Computed values

At the the RPA on a second structure type (on r²SCAN's orbitals) level, chalcopyrite zinc tin diphosphide shows a RPA relative energy of the α-NaFeO<sub>2</sub>-type phase of 320 meV/atom and an unsigned energy difference vs. the polymorph isostructural with α-NaFeO<sub>2</sub> (RPA) of 320 meV/atom.

At the the RPA on a second structure type (on r²SCAN's orbitals) level, O1 S1 Zn2 (I-42d, tetragonal) shows a RPA relative energy of the α-NaFeO<sub>2</sub>-type phase of 282 meV/atom and an unsigned energy difference vs. the polymorph isostructural with α-NaFeO<sub>2</sub> (RPA) of 282 meV/atom.

At the the RPA on a second structure type (on r²SCAN's orbitals) level, chalcopyrite AISe shows a RPA relative energy of the α-NaFeO<sub>2</sub>-type phase of 56 meV/atom and an unsigned energy difference vs. the polymorph isostructural with α-NaFeO<sub>2</sub> (RPA) of 56 meV/atom.

At the the RPA on a second structure type (on r²SCAN's orbitals) level, chalcopyrite-type zinc silicon diphosphide shows a RPA relative energy of the α-NaFeO<sub>2</sub>-type phase of 428 meV/atom and an unsigned energy difference vs. the polymorph isostructural with α-NaFeO<sub>2</sub> (RPA) of 428 meV/atom.

According to the RPA on a second structure type (on r²SCAN's orbitals), the indium bismuth antimonide In<sub>2</sub>BiSb (I-42d, tetragonal) has a RPA relative energy of the α-NaFeO<sub>2</sub>-type phase of 90 meV/atom and an unsigned energy difference vs. the polymorph isostructural with α-NaFeO<sub>2</sub> (RPA) of 90 meV/atom.